Calculated properties

When N(O) in Ti3SiO [No. 63] (1-in-6 replacement) is calculated with PBEsol, the substitution energy is 1.34 eV. We ran r²SCAN on C(N) in TiZrN [No. 31] (1-in-8 replacement) and found that its substitution energy is 1.92 eV.